When ThMgCd$_{2}$ [Fm-3m] is calculated with r2SCAN, the average volume per atom is 24.9 Å³ per atom.

When Mg$_{2}$SCl$_{2}$ [P-3m1] is calculated with r2SCAN+rVV10, the E$_{form}$ is -2.01 eV per atom.

We ran r2SCAN+U on dinickel orthosilicate [P-3] and found that its E$_{form}$ is -1.95 eV per atom. When Ni2SiO4 (Pnma) is measured, the formation enthalpy is -329.4 kcal/mol (298 K, from 800-1100 C equilibria, heat capacity assumed equal to Fe2SiO4, CO/CO2 equilibrium).

We ran PBE on BiVO4 [P21/m] and found that its density ρ is 6.38 g/cm^3, its energy relative to the most stable decomposition products is 103 meV/atom and its cohesive energy (E$_{coh}$) is 5.28 eV per atom. When BiVO4 (pucherite, Pbcn) is measured, the density is 6.63 g/cm³ (calculated from unit cell, X-ray).

We ran PBE on Fe$_{3}$GaGe$_{2}$ [P6/mmm] and found that its largest site-resolved magnetic moment is 1.74 Bohr magnetons, its volume magnetization μ$_{0M}$ is 0.00 T, its spin polarization ratio at the Fermi energy (absolute value) is 0.0 % and its energy of the lowest non-ferromagnetic order relative to the ferromagnetic state is -18 meV per magnetic atom.

We ran r2SCAN+U on CrOsF$_{8}$ [C2/m] and found that its average volume per atom is 12.5 Å³ per atom.

We ran HSE06 on KVWBr$_{6}$ [R3] and found that its calculated E$_{g}$ (direct) is 3.19 eV.

We ran HSE06 on Lu3H2O3F [Imm2] and found that its calculated E$_{g}$ (direct) is 5.31 eV.

When terbium metaborate [P2$_{1}$] is calculated with PBE, the bulk modulus B$_{0}$ is 135 GPa.

We ran r2SCAN+U on NaCuNiF$_{6}$ [P2$_{1}$] and found that its density ρ is 4.06 g/cm^3 and its energy relative to the most stable decomposition products is 16 meV/atom.

When CaSbO$_{2}$Cl [Cmcm] is calculated with r2SCAN, the E$_{form}$ is -2.28 eV per atom.

When stannous sulfide [P6$_{3}$mc] is calculated with optB86b-vdW, the magnetic moment per atom is 0.00 μB per atom.